Computed values

Q: What does r²SCAN give for Mg/Ti co-substituted wurtzite AlN with cation-site fractions of 25% Mg and 25% Ti (zero stress, one Al$_{24}$Mg$_{12}$Ti$_{12}$N$_{48}$ SQS supercell, coherent switching path through the planar layered-hexagonal structure) (remark: the same calculation in r2SCAN+rVV10 missed its lab check; probably an upper bound; real films switch at far lower fields)?
A: The intrinsic coercive field for forward switching, from the steepest slope of the energy path is 10.3 MV/cm and the intrinsic coercive field from the maximum slope of the switching path, backward is 8.4 MV/cm.

Task: estimate the LDA result for wurtzite Al$_{0.83}$Sc$_{0.17}$N doped with 8.33% Ga on the cation sites (zero stress, one Al$_{36}$Sc$_{8}$Ga$_{4}$N$_{48}$ SQS supercell, coherent switching path through the planar layered-hexagonal structure) (remark: the same calculation in r2SCAN+rVV10 missed its lab check; real films switch at far lower fields).
Answer: intrinsic coercive field for forward switching, from the steepest slope of the energy path 19.4 MV/cm and intrinsic coercive field from the maximum slope of the switching path, backward 19.2 MV/cm

Task: estimate the LDA result for polar orthorhombic (Pca21) HfO2 with Ce on 12.5% of the cation sites, with the dopants clustered on neighbouring sites (stress-free, Hf28Ce4O64 cell, uniform polarization reversal with oxygen crossing the cation planes, through Pbcm) (remark: the same calculation in r2SCAN+rVV10 missed its lab check; real films switch at far lower fields).
Answer: intrinsic coercive field for forward switching, from the steepest slope of the energy path 18.6 MV/cm and intrinsic coercive field from the maximum slope of the switching path, backward 19.1 MV/cm

Task: estimate the LDA result for ZrO$_{2}$, polar orthorhombic phase (Pca21) ((111) film, +3% biaxial strain, homogeneous switching via the tetragonal phase) (remark: the same calculation in r2SCAN+rVV10 missed its lab check; the tetragonal structure is no minimum here, so the path may pass by others; real films switch at far lower fields).
Answer: intrinsic coercive field for forward switching, from the steepest slope of the energy path 5.2 MV/cm and intrinsic coercive field from the maximum slope of the switching path, backward 5.2 MV/cm

Task: estimate the r²SCAN result for HfO$_{2}$ in the polar orthorhombic Pca2_1 structure with Mo replacing 6.25% of the cations and 3.12% of the cation sites left empty for charge compensation (cell relaxed to zero stress, single Hf$_{29}$Mo$_{2}$O$_{64}$ SQS, all units switched together via the tetragonal structure) (remark: the same calculation in r2SCAN+rVV10 missed its lab check; the tetragonal structure is distorted; real films switch at far lower fields).
Answer: intrinsic coercive field for forward switching, from the steepest slope of the energy path 17.3 MV/cm and intrinsic coercive field from the maximum slope of the switching path, backward 11.0 MV/cm

Task: estimate the LDA result for wurtzite AlN doped with 8.33% Gd on the cation sites ((0001)-oriented film at +2% epitaxial strain, biaxial, one Al$_{44}$Gd$_{4}$N$_{48}$ special quasirandom structure, uniform switching through the hexagonal layered (h-BN-type) phase) (remark: the same calculation in r2SCAN+rVV10 missed its lab check; real films switch at far lower fields).
Answer: intrinsic coercive field for forward switching, from the steepest slope of the energy path 25.4 MV/cm and intrinsic coercive field from the maximum slope of the switching path, backward 25.2 MV/cm

Q: What does GGA-PBEsol give for In-doped polar orthorhombic HfO$_{2}$ (Pca2₁) with In on 12.5% of cation sites and charge-compensating vacancies on 3.12% of O sites (cell relaxed to zero stress, single Hf$_{28}$In$_{4}$O$_{62}$ SQS, all units switched together via the tetragonal structure) (remark: the same calculation in r2SCAN+rVV10 missed its lab check; the tetragonal structure is no minimum here, so the path may pass by others; real films switch at far lower fields)?
A: The intrinsic coercive field for forward switching, from the steepest slope of the energy path is 14.0 MV/cm and the intrinsic coercive field from the maximum slope of the switching path, backward is 7.6 MV/cm.

Task: estimate the r2SCAN+rVV10 result for polar orthorhombic (space group No. 29) ZrO$_{2}$ with Al on 6.25% of cation sites, compensating V_O on 1.56% and uncompensated V_O on 1.56% of O sites (zero stress, one Zr$_{30}$Al$_{2}$O$_{62}$ SQS supercell, coherent switching, oxygen moving across the cation planes, Pbcm pathway) (remark: this method missed its lab check; real films switch at far lower fields).
Answer: intrinsic coercive field for forward switching, from the steepest slope of the energy path 15.0 MV/cm and intrinsic coercive field from the maximum slope of the switching path, backward 12.0 MV/cm